We ran GGA-PBEsol on Ta2O5 [#65] (biaxially strained by -0.8% in the (001) plane) and found that its E(ε) − E(0) is 3.343 meV/atom and its average in-plane normal stress (+ tensile, − compressive) is -4.981 GPa.

When ordered Sc0.4In0.4Ga0.2N [#8] is calculated with MS2, the average electron effective mass is 0.19 m₀.

When Fe2SnPb [#187] is calculated with MACE-MPA-0 (machine-learned potential), the mean atomic volume is 18.9 Å^3/atom.

We ran CHGNet 0.3.0 (machine-learned potential) on Sr3HfZr2O9 [#123] and found that its mean atomic volume is 14.6 Å^3/atom.

When W3Mo2CrN6 [C2/m] (+1.2% biaxial strain in the (001) plane) is calculated with r2SCAN+rVV10, the density of states within about 0.4 eV of the Fermi energy is 0.376 states/eV per atom, the near-EF spin polarization is 8.02 % and the maximum site-projected spin moment is 2.555 Bohr magnetons.

When hexagonal MgB2 (at p = 6 GPa) is calculated with GGA-PBE, the ρλ figure of merit for basal-plane transport is 8.304 10⁻¹⁶ Ω m² and the ρλ along the c-axis is 10.04 10⁻¹⁶ Ω m².

When chalcopyrite CuAlSe2 [#122] is calculated with GGA-PBEsol, the softest optical mode frequency at q = 0 (negative if unstable) is 62.22 cm^-1.

When Sr2TiNbO6 [#123] (at p = 4 GPa) is calculated with GGA-PBEsol, the density of states within about 0.2 eV of the Fermi energy is 0.192 states/eV per atom.